Calculated properties

[DD-RSH-CAM with spin-orbit coupling] rhombohedral WTe3O12 [R-3, #148]: calculated energy by which the lowest direct gap exceeds the band gap with the DD-RSH-CAM functional = 0.03 eV
[DD-RSH-CAM with spin-orbit coupling] orthorhombic Te2SeO7 [Pmn21, #31]: calculated energy by which the lowest direct gap exceeds the band gap with the DD-RSH-CAM functional = 0.15 eV
[DD-RSH-CAM with spin-orbit coupling] hexagonal lutetium scandium oxide [P63cm, #185]: calculated energy by which the lowest direct gap exceeds the band gap with the DD-RSH-CAM functional = 0.00 eV
[DD-RSH-CAM with spin-orbit coupling] CaHfO3 [R3c]: calculated energy by which the lowest direct gap exceeds the band gap with the DD-RSH-CAM functional = 0.05 eV